First-principles data

According to DFT (r2SCAN), YRhGa6 (P4/mmm, no. 123) has a L* of 81, a colour parameter a* of -1, a colour coordinate b* of 2 and a CIE 1976 a,b chroma of 3.
At the DFT (r2SCAN) level, YSn2 (Cmcm, no. 63) shows a principal EFG component V_zz at the Y site of -0.79 ×10²¹ V/m² and a (V_xx − V_yy)/V_zz at the Y site of 0.69.
According to r2SCAN+rVV10, K2Pb5Cl12 (C2/m, no. 12) has a potassium 3p occupation number per atom of 6.0, an occupied K 3p band center relative to the valence band maximum of -11.54 eV, a lead 6s occupation number per atom of 2.0, an occupied Pb 6s band center relative to the valence band maximum of -6.14 eV, a lead 6p occupation number per atom of 1.2 and a chlorine 3p occupation number per atom of 5.5.
At the DFT (r2SCAN) level, SnSi2S6 (C2/c, no. 15) shows a minimum silicon–sulfur bond distance d_min of 2.12 Å and a minimum tin–sulfur bond distance d_min of 2.41 Å.